{"compound": "AlH3(N(CH3)3) adsorbed on Al-terminated Al3Ti(110) precovered with 17.1 Al per nm²", "system": "in-plane cell area 1.4 nm²", "method": "rev-vdW-DF2", "remark": "this method missed its lab check on clean surfaces", "adsorption energy, with more negative values meaning stronger binding [eV]": -0.91, "change in E_ads with respect to the pristine surface (positive = less strongly bound) [eV]": 0.54}
{"compound": "a W vacancy near the interface of amorphous Al2O3 on monolayer WSe2", "system": "3.2 Å into the monolayer WSe2 from interface 2, at a site bonded to 6 Se, Fermi level at the VBM of monolayer WSe2, against bcc W", "method": "HISS", "remark": "one site in one model; includes a wider rearrangement of the stack; the carrier is trapped on other atoms nearby; not converged with the cell's size; a hybrid's energy for a metal is a doubtful reference; not checked against measurements", "E_f (q = -4) [eV]": 10.63}
{"compound": "NiSi2", "space_group": "Fm-3m", "system": "V on Ni's site", "method": "optB86b-vdW on r2SCAN geometries", "remark": "not checked against measurements", "solution energy of V relative to bulk V and bulk Ni [eV]": 1.30}
{"compound": "second transition state in the aqueous cleavage of the Si-O bond of Si(CH3)(OH)2-OSiH3 (a cluster model of a low-k organosilicate) by acid hydrolysis with H3O⁺", "system": "6 further explicit waters, etchant at 1 mol/L, associative path; at this point: Si-O breaks", "method": "ωB97M-V/SMD//B3LYP-D4", "Si(central)–O(leaving) Wiberg index": 0.20, "central Si atomic charge (IAO) [e]": 1.80, "IAO atomic charge on the departing O atom [e]": -0.87}
{"compound": "amorphous indium-zinc oxide (2:1 In:Zn)", "system": "defect-free, melt-quenched sample 7", "method": "r2SCAN ΔSCF", "remark": "such values missed their lab check; a learned potential made the glass", "avg. O 1s − In 3d BE separation shift (sample minus In2O3 crystal) [eV]": -0.12, "avg. O 1s − Zn 2p BE separation shift (sample minus ZnO crystal) [eV]": -0.51}
{"compound": "interstitial fluorine in the subsurface region of stepped Rh(211)", "system": "F coverage of 1.4 atoms/nm², most favorable site 2.15 to 4.3 Å beneath the surface", "method": "rev-vdW-DF2", "remark": "metastable, as a structure with a displaced host atom lies lower", "height of F relative to the top atomic plane of the clean surface [Å]": -2.95, "F–Rh nearest-neighbour distance [Å]": 1.98, "Bader charge on F [e]": -0.62}
{"compound": "the reaction Al(CH3)I* → Al(CH3)* + I* on Al/Cu-terminated η2-CuAl(001) (axes b < c < a)", "method": "harmonic transition-state theory on r2SCAN+rVV10//rev-vdW-DF2", "remark": "the same calculation in rev-vdW-DF2 missed its lab check on barriers; the saddle has no imaginary mode on a rigid slab", "log10 of the rate constant of the forward reaction in s⁻¹ at 200 °C": 9.9, "log10 of the rate constant of the forward reaction in s⁻¹ at 300 °C": 10.3, "log10 of the rate constant of the forward reaction in s⁻¹ at 400 °C": 10.7, "log₁₀(k_−1/s⁻¹), reverse step, per site with θ = 1 for each reacting adsorbate, T = 300 °C": 10.7}
{"compound": "initially clean Al(110) with 6.7 Br atoms added per nm²", "system": "recoil ejection of AlBr from the surface, AlBr kicked as a unit along the outward surface normal, shared ligands included, bound by 7 Al-Al, 1 Al-Br and 1 Br-Al bonds, Al 2.24 Å below the topmost atom, 0.90 nm² supercell, T = 0 K, one 3.651 eV recoil trajectory", "method": "r2SCAN molecular dynamics", "upward displacement of the AlBr after 195.98 fs [Å]": 3.50, "upward displacement of the AlBr after 246.62 fs [Å]": 4.03, "upward displacement of the AlBr after 305.06 fs [Å]": 4.51}
{"compound": "β-Si3N4(0001) with 6.0 NH2 and 6.0 NH per nm²", "system": "etch step (*N)2(*NH)SiCl + H2O(g) → (*N)2(*NH)Si(OH) + HCl(g) (H2O replacing Cl), 1.50 nm² cell", "method": "HSE06-D3(BJ)//r2SCAN+rVV10 with a ωB97M-V cluster correction", "remark": "not checked against measurements; a better way to the gas may need less", "E_des of the gaseous product [eV]": 0.18}
{"compound": "monoclinic gallium oxide", "system": "Li–N defect pair (LiGa–NO), charge 0, spin 1/2, on the O site with 3 Ga at a mean 1.91 Å and the Ga site with 6 O at a mean 2.00 Å, about C1 symmetry, nucleus: Ga with 3 O at 1.80 to 1.85 Å and 1 N at 1.94 Å, 1.94 Å from the atom with the most spin", "method": "HSE", "⁶⁹Ga nuclear quadrupole coupling eQV_zz/h [MHz]": -23.3, "quadrupole asymmetry parameter": 0.84, "spin-up minus spin-down electron count in the atom's Voronoi cell [electrons]": -0.001, "s-projected spin magnetization within the atom's PAW sphere [electrons]": -0.005, "local p-channel spin population (PAW-sphere projection) [electrons]": -0.007, "integrated d spin density inside the atomic PAW sphere [electrons]": 0.007}
{"compound": "hydroxylated (101) face of α-cristobalite SiO2 with 4.9 OH nm⁻² present as single silanols", "system": "band of the rock of CH3 bonded to In (mixed with the motion of the slab's own bonds; 3 modes per cell) at the reacting site after the step O-SiMe3* + InMe3 → O-InMe2* + SiMe4 (earlier: SiMe3(NMe2) binds at O-H and loses NMe2 as HNMe2), in-plane cell area of 1.6 nm²", "method": "r2SCAN+rVV10", "remark": "the product may have lower forms; less sure, as it couples to atoms that were held", "contribution of the assigned motion to the band [%]": 73}
{"compound": "amorphous indium-gallium oxide (1:5 In:Ga)", "system": "In atom (bonded to 5 O at 2.07 to 2.30 Å), defect-free, melt-quenched sample 3", "method": "LAK on r2SCAN geometries", "remark": "such values missed their lab check, which had only other elements; a learned potential made the glass", "nuclear quadrupole interaction constant C_Q(¹¹⁵In) [MHz]": 88}
{"compound": "gas-phase reaction Ru(cyclo[CHCHCHCHN])(EtCp) + C6H5OH → Ru(OC6H5)(cyclo[CHCHCHCHN]) + EtCpH", "system": "second reactant: a molecular model of a phenolic hydroxyl; surface modeled: an oxidised carbon mask, or a resist; EtCpH: 1-ethylcyclopentadiene", "method": "ωB97M-V//ωB97X-D3(BJ)", "remark": "not checked against measurements; the new group bends back onto the metal, which a surface may not allow", "enthalpy change from reactants to products at 298 K [kJ mol⁻¹]": 235.9, "reaction Gibbs energy Δ_rG at 100 °C and 1 bar [kJ mol⁻¹]": 229.7, "reaction Gibbs energy Δ_rG at 200 °C and 1 bar [kJ mol⁻¹]": 228.4, "reaction Gibbs energy Δ_rG at 300 °C and 1 bar [kJ mol⁻¹]": 227.3, "reaction Gibbs energy Δ_rG at 400 °C and 1 bar [kJ mol⁻¹]": 226.2}
{"compound": "amorphous gallium-zinc oxide (1:2 Ga:Zn)", "system": "Zn atom (bonded to 4 O; 2.29 Å from the defect) at interstitial H (charge -1; as H on metal; nearest metals Zn at 1.6 Å, Zn at 1.7 Å, Zn at 2.3 Å, Zn at 2.5 Å and Ga at 2.9 Å)", "method": "r²SCAN", "remark": "such values missed their lab check; a learned potential made the glass; usually not the lowest form at this charge", "electric quadrupole interaction constant C_Q(⁶⁷Zn) [MHz]": 11.1, "η (EFG)": 0.79}
{"compound": "amorphous In-Ga oxide (In:Ga = 3:1)", "system": "O atom (bonded to 1 In and 2 Ga; 3.26 Å from the defect) at interstitial H (charge -1; as a hydroxyl; nearest metals Ga at 2.7 Å, Ga at 2.7 Å, In at 2.8 Å, In at 2.8 Å and Ga at 3.2 Å)", "method": "HSE06 on r2SCAN geometries", "remark": "such values missed their lab check; a learned potential made the glass; metals trap two of the electrons, and in HSE06 such forms are almost never as stable as charge +1; includes a lasting rearrangement of the glass", "¹⁷O quadrupole coupling constant (C_Q) [MHz]": 4.63}
{"compound": "hydroxyl-terminated wurtzite ZnO(0001) with bridging OH at a surface density of 5.6 nm⁻²", "system": "C atom (bonded to O and 2 C) of intact adsorbed hexafluoroacetylacetone (enol), at a coverage of 0.92/nm²", "method": "HSE06 ΔSCF on r2SCAN+rVV10 geometries", "remark": "not checked against measurements; the slab has an unscreened polarization field; a bond of the surface opens", "XPS chemical shift of C 1s referenced to C bound to O and 2 C in gaseous Hhfac, with bond lengths to heavy atoms of 1.23, 1.43 and 1.54 Å [eV]": -4.84}
{"compound": "hexagonal tantalum nitride (TaN)", "space_group": "P-6m2", "system": "substrate-free layer, 1.3 nm thick, parallel to the (0001) plane, 9 atomic planes, Ta termination on each side, ordered Cl adsorption on the top surface at 6.7 atoms nm⁻²", "method": "RPBE on rescaled r2SCAN geometries", "remark": "a slightly lower magnetic state may exist", "density of states at the Fermi energy per conductor atom [states/(eV atom)]": 0.233}
{"compound": "substitutional In on the Ta site in amorphous Cu50Ta50", "system": "site-averaged", "method": "r²SCAN", "remark": "this method missed its lab check; a learned potential made the glass; only 2 sites gave a value; sites were chosen for an easy hop of the host's atom", "ΔE_a vs Ta self-diffusion, vacancy hop (barrier difference − binding) [eV]": -0.68}
{"compound": "tetragonal (P42/nmc) Hf0.5Zr0.5O2 co-doped with 6.25 at.% Sr and 12.5 at.% Nb (cation basis)", "system": "no applied stress, one SQS realization with cell contents Hf13Zr13Nb4Sr2O64", "method": "r²SCAN", "remark": "the same calculation in r2SCAN+rVV10 missed its lab check; the tetragonal cell is distorted, and is tetragonal only on average", "average clamped static dielectric constant": 38.0, "smallest principal value of ε_r^S (static)": 19.0, "intermediate principal static dielectric constant (strain-clamped)": 42.6, "ε_max^S (static, largest principal value)": 52.3}
{"compound": "B1 magnesium oxide", "system": "Co dopant on a Mg site (CoMg), spin state with total moment 3 μB for defect charge 0 and 2 μB for defect charge -1", "method": "DD-r2SCAN", "remark": "such values missed their lab check", "PL FWHM (0 K, hole capture, initial charge -1) [eV]": 0.75}
{"compound": "GaMe3 adsorbed on AlN(10-10), with one OH on each top Al and one H on each top N", "system": "intact molecule, surface coverage 1.08 nm^-2", "method": "rev-vdW-DF2//r2SCAN+rVV10", "remark": "not checked against measurements; the surface is metastable, as it has a lower form", "E_ad (negative values indicate attraction to the surface) [eV]": -0.76}
{"compound": "sapphire (alumina)", "system": "Mg–Mg defect pair (MgAl–MgAl), most stable geometry for each charge state", "method": "HSE", "remark": "the spin is unsure; not checked against measurements", "V_rel (q = +1, E_F = VBM) [Å^3]": 11.8, "relaxation volume for q = +1, E_F at the CBM [Å^3]": 20.0}
{"compound": "a Si dangling bond (backed by two Si and one O) near the interface of Al2O3 on Si(001)", "system": "0.6 Å into the Si from interface 2, the lower (001) face of Si against Al2O3, total charge 0, reaction: Si-H + HF → Si-F + H2", "method": "HSE", "remark": "one path at one site in one model; r2SCAN's zero-point terms may not suit the hybrids; not checked against measurements", "energy of the transition state with respect to a lone neutral passivated site and a free HF molecule [eV]": 0.68}
{"compound": "Hf0.5Zr0.5O2 in the antipolar Pbca phase with Mg substituting on 3.12% of cation sites and O-site vacancies on 1.56% (compensating) plus 1.56% (uncompensated) of O sites", "system": "no applied stress, one SQS realization with cell contents Zr16Hf15MgO62", "method": "GGA-PBEsol", "remark": "not checked against measurements", "smallest of the three pseudocubic lattice parameters [Å]": 5.007, "b_pc (a_pc ≤ b_pc ≤ c_pc) [Å]": 5.068, "longest pseudocubic lattice parameter [Å]": 5.221}